Calculated properties

W(110) (clean surface), reaction HfCl4 → HfCl3* + Cl* at a full inhibitor layer of dichlorodimethylsilane (bound by SiMe2Cl2 → SiC2H6* + 2 Cl*; 2.0 per nm²), less one molecule per cell,, surface cell area 1.48 nm² by optB88-vdW//r2SCAN+rVV10 (remark: not checked against measurements; from a constrained structure, not a true saddle; the inhibitors move aside, over an unknown barrier) -> apparent activation energy relative to the separated reactants -2.32 eV, Ea from the adsorbed state 0.37 eV, transition-state energy difference between the inhibited and uninhibited surfaces (inhibited − uninhibited, each at its best site) 0.13 eV
GaN (wurtzite), Zn content 25% and Si content 25% of cation sites, fully relaxed, one Ga₂₄Zn₁₂Si₁₂N₄₈ SQS, uniform switching through the layered hexagonal (P6_3/mmc) structure by DFT (LDA) (remark: not checked against measurements) -> ΔEsw (switching barrier) 473.2 meV per formula unit, ΔE between final and initial polarization states, E_final − E_initial, with dopants kept on their original sites 10.7 meV per formula unit, Ps along c (ΔP/2) 141.3 μC/cm²
cation-codoped polar orthorhombic HfO₂ containing Al (6.25% of cation sites) and Nb (6.25% of cation sites), fully relaxed Hf₂₈Al₂Nb₂O₆₄ supercell, one special quasi-random structure by r2SCAN+rVV10 (remark: not checked against measurements) -> ⟨ε∞⟩ 4.77
solid W(C5Me5)(CF3)(CO)3 (CF3 has SMILES F[C-](F)F), molecular crystal, space group Pna21, 4 formula units per primitive cell by rev-vdW-DF2 -> mass per unit volume 2.120 g cm⁻³, min(a, b, c) 9.058 Å, second largest of the lattice parameters a, b and c 9.739 Å, length of the longest crystallographic axis 16.766 Å
β-Si₃N₄ (space group P6₃/m, no. 176), C_Si-C_N, charge state +1, at the N site with 3 Si neighbors at 1.73 Å by DFT-r2SCAN (remark: such values missed their lab check) -> initial-state N 1s BE shift vs. pristine bulk (one atom, 1.9 Å from defect center) 1.13 eV, initial-state N 1s BE shift vs. pristine bulk (one atom, 2.0 Å from defect center) 1.06 eV, initial-state N 1s BE shift vs. pristine bulk (one atom, 2.1 Å from defect center) 1.32 eV, initial-state N 1s BE shift vs. pristine bulk (one atom, 2.2 Å from defect center) 3.12 eV, initial-state N 1s BE shift vs. pristine bulk (one atom, 3.0 Å from defect center) 0.25 eV, initial-state N 1s BE shift vs. pristine bulk (one atom, 3.2 Å from defect center) 0.35 eV
Co-rich antiphase boundary on (1 1 1) with displacement vector 1/2[1 0 0] in fluorite CoSi2 by r2SCAN + Landauer transport (remark: this method missed its lab check on pure metals' clean boundaries) -> Sharvin-corrected specific resistance 1.48 fΩ m², mean probability of electron backscattering at the interface 55.1 %, Landauer conductance per unit area 0.3715 ×10¹⁵ S/m²
the gas-phase dissociative ionization e⁻ + ZnMe(OAc) → Zn(OAc) + CH3⁺ + 2 e⁻ by B2GP-PLYP-D3(BJ)//ωB97X-D3(BJ) (remark: not checked against measurements) -> thermodynamic threshold energy at 0 K 12.84 eV
dissociation of C₂H₅NO₂ into H⁺ and C₂H₄NO₂⁻ in aqueous solution, ligand, in any protonation state: glycinate by ωB97M-V/SMD//B3LYP-D4 with 12 explicit outer waters (remark: the method's mean absolute error on like measurements is 1.1 log units) -> acidity constant pK_a at 25 °C 8.6, ΔrG⦵(25 °C) 49.0 kJ/mol